Simulation summary

r2SCAN run on AgMgP (F-43m) finished: modulus of rigidity = 35 GPa, Young's modulus = 90 GPa
r2SCAN+rVV10 run on W2Si3As3SeS3 (P-6) finished: modulus of rigidity = 21 GPa, Young's modulus = 54 GPa